Computed values

ligand-exchange pathway from GeH4 + Zn(C2H5)2 to GeH3CH2CH3 + ZnH(C2H5) in the gas phase by ωB97M-V//ωB97X-D3(BJ) → κ_Eckart (highest TS, 100 °C) 1.1, κ_Eckart (highest TS, 200 °C) 1.1, κ_Eckart (highest TS, 300 °C) 1, κ_Eckart (highest TS, 400 °C) 1
MoO2F2 + SiH3 → MoO2F + SiH3F (abstraction, gas phase) by ωB97M-V//ωB97X-D3(BJ) → κ_Eckart (highest TS, 100 °C) 1, κ_Eckart (highest TS, 200 °C) 1, κ_Eckart (highest TS, 300 °C) 1, κ_Eckart (highest TS, 400 °C) 1
gas-phase reaction Al(C2H5)3 + CH3OH → Al(C2H5)2(CH3O) + C2H6 by ωB97M-V//ωB97X-D3(BJ) → κ_Eckart (highest TS, 100 °C) 1, κ_Eckart (highest TS, 200 °C) 1, κ_Eckart (highest TS, 300 °C) 1, κ_Eckart (highest TS, 400 °C) 1
RuO4 + H2 → RuO2(OH)2 (addition, gas phase) by ωB97M-V//ωB97X-D3(BJ) → κ_Eckart (highest TS, 100 °C) 2.1, κ_Eckart (highest TS, 200 °C) 1.6, κ_Eckart (highest TS, 300 °C) 1.3, κ_Eckart (highest TS, 400 °C) 1.2
the gas-phase insertion MoOCl3 + SiCl2 → MoO(SiCl3)Cl2 by ωB97M-V//ωB97X-D3(BJ) → κ_Eckart (highest TS, 100 °C) 1, κ_Eckart (highest TS, 200 °C) 1, κ_Eckart (highest TS, 300 °C) 1, κ_Eckart (highest TS, 400 °C) 1
the gas-phase oxidative addition RuCl2(CO)2 + HCl → RuHCl3(CO)2 by ωB97M-V//ωB97X-D3(BJ) → κ_Eckart (highest TS, 100 °C) 1.1, κ_Eckart (highest TS, 200 °C) 1.1, κ_Eckart (highest TS, 300 °C) 1, κ_Eckart (highest TS, 400 °C) 1
gas-phase reaction C6H5NH2 + Si(O)(OSiH3)2 → Si(OH)(OSiH3)2(NHC6H5), second reactant: a molecular model of a silanone, which is an Si=O; surface modeled: silica by ωB97M-V//ωB97X-D3(BJ) → κ_Eckart (highest TS, 100 °C) 1, κ_Eckart (highest TS, 200 °C) 1, κ_Eckart (highest TS, 300 °C) 1, κ_Eckart (highest TS, 400 °C) 1
gas-phase silylation reaction Si(OCH3)4 + SiH4 → CH3OSi(OCH3)(SiH3)OCH3 + CH3OH by ωB97M-V//ωB97X-D3(BJ) → κ_Eckart (highest TS, 100 °C) 1.2, κ_Eckart (highest TS, 200 °C) 1.1, κ_Eckart (highest TS, 300 °C) 1.1, κ_Eckart (highest TS, 400 °C) 1
gas-phase silylation MoHCp(CO)3 + SiH4 → Mo(SiH3)Cp(CO)3 + H2 by ωB97M-V//ωB97X-D3(BJ) → κ_Eckart (highest TS, 100 °C) 1.3, κ_Eckart (highest TS, 200 °C) 1.2, κ_Eckart (highest TS, 300 °C) 1.1, κ_Eckart (highest TS, 400 °C) 1.1
the gas-phase abstraction Al(CH3)2Cl + H → Al(CH2)(CH3)Cl + H2 by ωB97M-V//ωB97X-D3(BJ) → κ_Eckart (highest TS, 100 °C) 4.6, κ_Eckart (highest TS, 200 °C) 2.5, κ_Eckart (highest TS, 300 °C) 1.9, κ_Eckart (highest TS, 400 °C) 1.6
WOCl4 + H2 → WH(OH)Cl4 (addition, gas phase) by ωB97M-V//ωB97X-D3(BJ) → κ_Eckart (highest TS, 100 °C) 16, κ_Eckart (highest TS, 200 °C) 4, κ_Eckart (highest TS, 300 °C) 2.4, κ_Eckart (highest TS, 400 °C) 1.8
the gas-phase protolysis NbI5 + N2H4 → Nb(NH2NH)I4 + HI by ωB97M-V//ωB97X-D3(BJ) → κ_Eckart (highest TS, 100 °C) 1, κ_Eckart (highest TS, 200 °C) 1, κ_Eckart (highest TS, 300 °C) 1, κ_Eckart (highest TS, 400 °C) 1